Simulation summary

r²SCAN-D4/SMD//B3LYP-D4 predicts that the aqueous hydrolysis of the germanium model compound GeH(GeH3)2-GeH3 at the Ge-Ge bond (direct pathway with no adduct intermediate, in pure water, 3 extra water molecules treated explicitly) (remark: this method missed its lab check; the change with temperature is unreliable; rough, as its top isn't a saddle; ωB97M-V's barriers for Ge and SiGe are far above those from measured etch rates) has a log₁₀(k_TST/s⁻¹) per bond (pure H₂O, 80 °C) of -14.2 and a log₁₀(k_TST/s⁻¹) per bond (pure H₂O, 160 °C) of -10.5.

r²SCAN-D4/SMD//B3LYP-D4 gives In–N bond scission in In(OH)2(H2O)-NHIn(OH)2(H2O), a molecular model of InN, via acidic hydrolysis with H3O⁺ in water (3 additional explicit water molecules, 1 M etchant, hydrolysis) (remark: this method missed its lab check; the change with temperature is unreliable; the metal has fewer neighbors than in many solids, so may react far more easily than its film; the metal may hold too few waters; ωB97M-V's barriers on metals are below measured ones; forms with a further bridge, which can be much lower, were left out) a log10 of the pseudo-first-order Eyring rate constant per bond in s⁻¹ at 80 °C and 1 mol/L etchant of 2.0 and a log10 of the pseudo-first-order Eyring rate constant per bond in s⁻¹ at 160 °C and 1 mol/L etchant of 3.9.

r²SCAN-D4/SMD//B3LYP-D4 predicts that the breaking of the Ga-N bond in a cluster model of GaN, Ga(OH)2(H2O)-NHGa(OH)2(H2O), on reaction with HF2⁻ in the aqueous phase (3 additional explicit water molecules, 1 M etchant, pathway in which the metal first binds the incoming group) (remark: this method missed its lab check; the change with temperature is unreliable; the metal has fewer neighbors than in many solids, so may react far more easily than its film; the metal may hold too few waters; ωB97M-V's barriers on metals are below measured ones; forms with a further bridge, which can be much lower, were left out) has a log10 of the pseudo-first-order Eyring rate constant per bond in s⁻¹ at 80 °C and 1 mol/L etchant of 4.1.

LC-ωPBE-D3(BJ)/SMD//B3LYP-D4 gives the aqueous cleavage of the Si-Si bond of SiF-Si under the dimer of a nine-atom cage cut from Si(100) and capped with H (a cluster model of silicon) by OH⁻ (3 further explicit waters, etchant at 1 mol/L, associative path) (remark: this method missed its lab check; the change with temperature is unreliable) a log10 of the pseudo-first-order Eyring rate constant per bond in s⁻¹ at 80 °C and 1 mol/L etchant of 4.8.

r²SCAN-D4/SMD//B3LYP-D4 predicts that the aqueous cleavage of the Sn-O bond of Sn(OH)3-OGa(OH)2(H2O) (a cluster model of an oxide of In, Ga, Zn or Sn, such as IGZO or ITO) by HF (3 additional explicit water molecules, 1 M etchant, pathway in which the metal first binds the incoming group) (remark: this method missed its lab check; the change with temperature is unreliable; the metal has fewer neighbors than in many solids, so may react far more easily than its film; the metal may hold too few waters; ωB97M-V's barriers on metals are below measured ones; forms with a further bridge, which can be much lower, were left out) has a log10 of the pseudo-first-order Eyring rate constant per bond in s⁻¹ at 80 °C and 1 mol/L etchant of 5.0.

r²SCAN-D4/SMD//B3LYP-D4 gives the aqueous cleavage of the Si-C bond of Si(OH)3-CH2CH2SiH3 (a cluster model of SiC or SiCO) by water (3 further explicit waters, in pure water, direct path with no adduct) (remark: this method missed its lab check; the change with temperature is unreliable) a log₁₀(k_TST/s⁻¹) per bond (pure H₂O, 80 °C) of -15.5 and a log₁₀(k_TST/s⁻¹) per bond (pure H₂O, 160 °C) of -12.0.

ωB97M-V/C-PCM//B3LYP-D4 predicts that the aqueous cleavage of the Si-Si bond of SiH2-SiH2 in the ring SiH2(SiH2)4 (a cluster model of amorphous silicon) by F⁻ (associative attack at 1 molar etchant, with 3 more water molecules included explicitly) (remark: this method missed its lab check; the change with temperature is unreliable) has a log10 of the pseudo-first-order Eyring rate constant per bond in s⁻¹ at 80 °C and 1 mol/L etchant of -0.1.

r²SCAN-D4/SMD//B3LYP-D4 gives the aqueous cleavage of the Si-H bond of Si(SiH3)(NH2)(OH)-H (a cluster model of silicon with nitrogen) by F⁻ (associative attack at 1 molar etchant, with 3 more water molecules included explicitly) (remark: this method missed its lab check; the change with temperature is unreliable) a log10 of the pseudo-first-order Eyring rate constant per bond in s⁻¹ at 80 °C and 1 mol/L etchant of 1.3.

r²SCAN-D4/SMD//B3LYP-D4 gives the breaking of the Ge-Si bond in a cluster model of SiGe, GeHF2-SiH3, on reaction with OH⁻ in the aqueous phase (associative attack at 1 molar etchant, with 3 more water molecules included explicitly) (remark: this method missed its lab check; the change with temperature is unreliable; rough, as its top isn't a saddle; ωB97M-V's barriers for Ge and SiGe are far above those from measured etch rates) a log10 of the pseudo-first-order Eyring rate constant per bond in s⁻¹ at 80 °C and 1 mol/L etchant of -6.2.

DLPNO-CCSD(T)/CBS//B3LYP-D4 plus ωB97M-V/SMD solvation gives the cleavage of the Si–C bond in SiF3-CH(SiH3)2 (model cluster for SiC or SiCO) by aqueous F⁻ (associative attack at 1 molar etchant, with 3 more water molecules included explicitly) (remark: this method missed its lab check; the change with temperature is unreliable) a log10 of the pseudo-first-order Eyring rate constant per bond in s⁻¹ at 80 °C and 1 mol/L etchant of -5.8.

r²SCAN-D4/SMD//B3LYP-D4 predicts that the Sn–O bond-breaking step in the wet etching of SnO2 (modeled by the Sn(OH)3-OSn(OH)3 cluster) by aqueous HO2⁻ with retention of the etchant's O–O bond (3 additional explicit water molecules, 1 M etchant, pathway in which the metal first binds the incoming group) (remark: this method missed its lab check; the change with temperature is unreliable; the metal has fewer neighbors than in many solids, so may react far more easily than its film; the metal may hold too few waters; ωB97M-V's barriers on metals are below measured ones; forms with a further bridge, which can be much lower, were left out) has a log10 of the pseudo-first-order Eyring rate constant per bond in s⁻¹ at 80 °C and 1 mol/L etchant of 7.0.

DLPNO-CCSD(T)/CBS//B3LYP-D4 plus ωB97M-V/SMD solvation gives the aqueous oxidation of the Si-Si bond of SiH2(OH)-SiH3 (a cluster model of silicon) by H2O2 (3 further explicit waters, etchant at 1 mol/L, multistep oxidation) (remark: this method missed its lab check; the change with temperature is unreliable) a log10 of the pseudo-first-order Eyring rate constant per bond in s⁻¹ at 80 °C and 1 mol/L etchant of -2.2.

PBE0-D3(BJ)/SMD//B3LYP-D4 gives the aqueous cleavage of the Si-O bond of Si(CH3)(OH)2-OSiH3 (a cluster model of a low-k organosilicate) by HF with acetic acid (3 further explicit waters, etchant at 1 mol/L, its parts already together, associative path) (remark: this method missed its lab check; the change with temperature is unreliable) a lg(k/s⁻¹) per bond from Eyring theory at 80 °C and c(preassociated etchant) = 1 mol/L of 2.4.

PBE0-D3(BJ)/SMD//B3LYP-D4 predicts that the reaction SiH(SiH3)(OH)-SiH3 + HF2⁻ (Si-Si cleavage, aqueous, Si cluster model) (associative attack at 1 molar etchant, with 3 more water molecules included explicitly) (remark: this method missed its lab check; the change with temperature is unreliable) has a log10 of the pseudo-first-order Eyring rate constant per bond in s⁻¹ at 80 °C and 1 mol/L etchant of 1.6.

LC-ωPBE-D3(BJ)/SMD//B3LYP-D4 predicts that the reaction of the TiO2 model cluster Ti(OH)3-OTi(OH)3 with two molecules of HF in water that breaks the Ti–O bond (microsolvated by 3 additional H2O, c(preassociated etchant) = 1 mol/L, entering ligand first adds to the metal center) (remark: this method missed its lab check; the change with temperature is unreliable; the metal has fewer neighbors than in many solids, so may react far more easily than its film; the metal may hold too few waters; ωB97M-V's barriers on metals are below measured ones; forms with a further bridge, which can be much lower, were left out) has a lg(k/s⁻¹) per bond from Eyring theory at 80 °C and c(preassociated etchant) = 1 mol/L of 7.1.

PBE0-D3(BJ)/SMD//B3LYP-D4 gives the aqueous cleavage of the Si-O bond of Si(OSiH3)F2-OSiH3 (a cluster model of SiO2) by water (helped by NH3) (3 further explicit waters, etchant at 1 mol/L, associative path) (remark: this method missed its lab check; the change with temperature is unreliable) a log10 of the pseudo-first-order Eyring rate constant per bond in s⁻¹ at 80 °C and 1 mol/L etchant of 4.7.

ωB97M-V/C-PCM//B3LYP-D4 gives the aqueous cleavage of the Si-H bond of Si(BH3⁻)(SiH3)(OH)-H (a cluster model of silicon with boron) by F⁻ (associative attack at 1 molar etchant, with 3 more water molecules included explicitly) (remark: this method missed its lab check; the change with temperature is unreliable; continuum solvation is poor at so high a charge) a log10 of the pseudo-first-order Eyring rate constant per bond in s⁻¹ at 80 °C and 1 mol/L etchant of -4.8.

PBE0-D3(BJ)/SMD//B3LYP-D4 gives the water-induced splitting of the Si–N linkage of Si(OH)3-NH2 (a molecular model of silicon nitride) in aqueous media (+3 explicit H2O, pure H2O, associative) (remark: this method missed its lab check; the change with temperature is unreliable; ωB97M-V's Si-N barriers are far below those from measured etch rates) a log₁₀(k_TST/s⁻¹) per bond (pure H₂O, 80 °C) of 4.5 and a log₁₀(k_TST/s⁻¹) per bond (pure H₂O, 160 °C) of 4.4.

PBE0-D3(BJ)/SMD//B3LYP-D4 gives Si–O bond scission in Si(OH)2F-OSiH3, a molecular model of SiO2, via acidic hydrolysis with H3O⁺ in water (associative attack at 1 molar etchant, with 6 more water molecules included explicitly) (remark: this method missed its lab check; the change with temperature is unreliable; probably too high, as the hydronium must stay beside the bond) a log10 of the pseudo-first-order Eyring rate constant per bond in s⁻¹ at 80 °C and 1 mol/L etchant of 1.3 and a log10 of the pseudo-first-order Eyring rate constant per bond in s⁻¹ at 160 °C and 1 mol/L etchant of 1.4.

r²SCAN-D4/SMD//B3LYP-D4 predicts that the aqueous cleavage of the Si-F bond of Si(SiH3)3-F (a cluster model of silicon after a halogen's etch) by NH3 (3 further explicit waters, etchant at 1 mol/L, associative path) (remark: this method missed its lab check; the change with temperature is unreliable) has a log10 of the pseudo-first-order Eyring rate constant per bond in s⁻¹ at 80 °C and 1 mol/L etchant of -0.2.

LC-ωPBE-D3(BJ)/SMD//B3LYP-D4 predicts that the Zr-O bond-breaking step in wet etching of ZrO2 (modeled by the Zr(OH)3-OZr(OH)3 cluster) by liquid water (hydrolyzed in pure water, 3 more waters included explicitly) (remark: this method missed its lab check; the change with temperature is unreliable; the metal has fewer neighbors than in many solids, so may react far more easily than its film; the metal may hold too few waters; ωB97M-V's barriers on metals are below measured ones; forms with a further bridge, which can be much lower, were left out) has a log₁₀(k_TST/s⁻¹) per bond (pure H₂O, 80 °C) of 4.6 and a log₁₀(k_TST/s⁻¹) per bond (pure H₂O, 160 °C) of 6.0.

LC-ωPBE-D3(BJ)/SMD//B3LYP-D4 gives the hydrolysis of the Ge–H bond in the germanium cluster model GeH(GeH3)2–H in aqueous solution (no further explicit waters, etchant at 1 mol/L, direct path with no adduct) (remark: this method missed its lab check; the change with temperature is unreliable; ωB97M-V's barriers for Ge and SiGe are far above those from measured etch rates) a log₁₀(k_TST/s⁻¹) per bond (pure H₂O, 80 °C) of -20.7 and a log₁₀(k_TST/s⁻¹) per bond (pure H₂O, 160 °C) of -15.3.

ωB97M-V/C-PCM//B3LYP-D4 gives the aqueous cleavage of the Si-O bond of SiF2-O in the ring SiF2O(SiH2O)2 (a cluster model of strained SiO2) by water (+3 explicit H2O, pure H2O, associative) (remark: this method missed its lab check; the change with temperature is unreliable) a log₁₀(k_TST/s⁻¹) per bond (pure H₂O, 80 °C) of 4.8 and a log₁₀(k_TST/s⁻¹) per bond (pure H₂O, 160 °C) of 4.8.

LC-ωPBE-D3(BJ)/SMD//B3LYP-D4 predicts that the aqueous cleavage of the Si-Ge bond of SiHF2-GeH3 (a cluster model of SiGe) by OH⁻ (3 further explicit waters, etchant at 1 mol/L, associative path) (remark: this method missed its lab check; the change with temperature is unreliable; rough, as its top isn't a saddle; ωB97M-V's barriers for Ge and SiGe are far above those from measured etch rates) has a log10 of the pseudo-first-order Eyring rate constant per bond in s⁻¹ at 80 °C and 1 mol/L etchant of 5.2.

PBE0-D3(BJ)/SMD//B3LYP-D4 predicts that the aqueous-phase H3PO4 attack that cleaves the Zr–O bond of the Zr-silicate model cluster Zr(OH)3-OSi(OH)3 (3 additional explicit water molecules, 1 M etchant, pathway in which the metal first binds the incoming group) (remark: this method missed its lab check; the change with temperature is unreliable; the metal has fewer neighbors than in many solids, so may react far more easily than its film; the metal may hold too few waters; ωB97M-V's barriers on metals are below measured ones; forms with a further bridge, which can be much lower, were left out) has a log10 of the pseudo-first-order Eyring rate constant per bond in s⁻¹ at 80 °C and 1 mol/L etchant of 5.5 and a log10 of the pseudo-first-order Eyring rate constant per bond in s⁻¹ at 160 °C and 1 mol/L etchant of 6.8.

LC-ωPBE-D3(BJ)/SMD//B3LYP-D4 gives the wet chemical oxidation of the Ge-Te bond in GeTe (cluster model GeH2(OH)-TeGeH3) by aqueous Br2 (stepwise oxidative pathway, 1 M etchant, 3 added explicit waters) (remark: this method missed its lab check; the change with temperature is unreliable; rough, as its top isn't a saddle) a log10 of the pseudo-first-order Eyring rate constant per bond in s⁻¹ at 80 °C and 1 mol/L etchant of 4.7.

PBE0-D3(BJ)/SMD//B3LYP-D4 predicts that the breaking of the Ge-Si bond in a cluster model of SiGe, GeH2(OH)-SiH3, on reaction with OH⁻ in the aqueous phase (associative attack at 1 molar etchant, with 3 more water molecules included explicitly) (remark: this method missed its lab check; the change with temperature is unreliable; ωB97M-V's barriers for Ge and SiGe are far above those from measured etch rates) has a log10 of the pseudo-first-order Eyring rate constant per bond in s⁻¹ at 80 °C and 1 mol/L etchant of -1.8.

LC-ωPBE-D3(BJ)/SMD//B3LYP-D4 gives the reaction in water of the OH⁻ anion with the silicon nitride model compound Si(NH2)2F-NHSiH3 to break the Si–N bond (1 further explicit water, etchant at 1 mol/L, associative path) (remark: this method missed its lab check; the change with temperature is unreliable; with so few waters the separated reactants lie too high, so the etchant seems too reactive; ωB97M-V's Si-N barriers are far below those from measured etch rates) a log10 of the pseudo-first-order Eyring rate constant per bond in s⁻¹ at 80 °C and 1 mol/L etchant of 5.0.

PBE0-D3(BJ)/SMD//B3LYP-D4 gives the aqueous oxidation of the Si-Ge bond of SiH-Ge at a corner of a ten-atom cage cut from silicon and capped with H, as on a (111) face, with Si elsewhere (a cluster model of SiGe) by H2O2 (stepwise oxidative pathway, 1 M etchant, 3 added explicit waters) (remark: this method missed its lab check; the change with temperature is unreliable; ωB97M-V's barriers for Ge and SiGe are far above those from measured etch rates) a log10 of the pseudo-first-order Eyring rate constant per bond in s⁻¹ at 80 °C and 1 mol/L etchant of -6.9.

PBE0-D3(BJ)/SMD//B3LYP-D4 predicts that the aqueous cleavage of the Zn-O bond of Zn(OH)(H2O)2-OGa(OH)2(H2O) (a cluster model of an oxide of In, Ga, Zn or Sn, such as IGZO or ITO) by H2O2 (keeping its O-O bond) (3 additional explicit water molecules, 1 M etchant, pathway in which the metal first binds the incoming group) (remark: this method missed its lab check; the change with temperature is unreliable; the metal has fewer neighbors than in many solids, so may react far more easily than its film; the metal may hold too few waters; ωB97M-V's barriers on metals are below measured ones; forms with a further bridge, which can be much lower, were left out) has a log10 of the pseudo-first-order Eyring rate constant per bond in s⁻¹ at 80 °C and 1 mol/L etchant of 9.7.

PBE0-D3(BJ)/SMD//B3LYP-D4 gives P–F bond cleavage in [PH(O)2-F]⁻ by OH⁻ in aqueous solution (explicit solvation by 3 extra waters, 1 molar etchant, direct channel, not via an adduct) (remark: this method missed its lab check; the change with temperature is unreliable; continuum solvation is poor at so high a charge) a log10 of the pseudo-first-order Eyring rate constant per bond in s⁻¹ at 80 °C and 1 mol/L etchant of -1.2.

DLPNO-CCSD(T)/CBS//B3LYP-D4 plus ωB97M-V/SMD solvation predicts that the aqueous cleavage of the Ge-O bond of Ge(OH)3-OSiH3 (a cluster model of SiGe's oxide) by H2O2 (keeping its O-O bond) (3 further explicit waters, etchant at 1 mol/L, associative path) (remark: this method missed its lab check; the change with temperature is unreliable) has a log10 of the pseudo-first-order Eyring rate constant per bond in s⁻¹ at 80 °C and 1 mol/L etchant of -1.9.